compound, space group, system, theory, remark, result
GeSiO4, C2, at the lattice parameters of SnSiO4, HSE06@PBE, -, calculated lowest direct band-gap energy E_dir 6.101 eV
Sr3InNbO7, I4mm, -, PBE+rVV10L, doubtful: it includes the strain energy of another functional's geometry, formation energy -2.59 eV/atom
MgAgN, Pnma, -, PET-MAD-S 1.6 (machine-learned potential), -, volume per atom 13.2 A^3/atom
Ti2TaVSi4, Pmm2, +1.5% (001) biaxial strain, vdW-DF-cx, -, calculated electronic band gap 0.00 eV
Li3Fe4SnO8, P-1, -, PBE+U, -, lattice parameter a 6.028 angstrom; b lattice parameter 6.031 angstrom; lattice parameter c 6.107 angstrom
Fe2PtPd, I4/mmm, -, r²SCAN+rVV10, -, net magnetic moment μ 1.78 μ_B/atom
Ag3Cu3Pb2, Pmm2, -, DFT (LDA), -, volume per atom 16.8 A^3/atom
WTa3O8, Pmmm, -1.6% uniaxial strain along [100], PET-MAD-S 1.6 (machine-learned potential), -, volume per atom 11.4 A^3/atom
PdNi2, I4/mmm, -, DFT-PBEsol, -, volumetric mass density 10.42 g/cc; avg. NN distance rNN 2.477 angstrom; lattice parameter a 2.615 angstrom; lattice parameter c 10.43 angstrom; average distance from the Pd site to its 12 nearest neighbors 2.606 angstrom
Fe4Co3Ni, Cmmm, -, PET-OMat-S (machine-learned potential), -, formation energy -0.02 eV/atom
NaLaTi2O6, P4/mmm, -, WC, doubtful, directionally averaged hole effective mass (harmonic mean) 1.229 m0
K2AgGaF6, Fm-3m, -, DFT-PBEsol, doubtful, avg. NN distance rNN 2.187 angstrom; average distance from the Ga site to its 6 nearest neighbors 1.923 angstrom